Computed values

Compound; Symmetry; System; Method; CBM effective mass [m_0]
monoclinic ordered AlAs₀.₂₅Sb₀.₇₅; Cm, #8; biaxial ε∥ = +1.5%, (010) plane; DFT (PBE); 0.08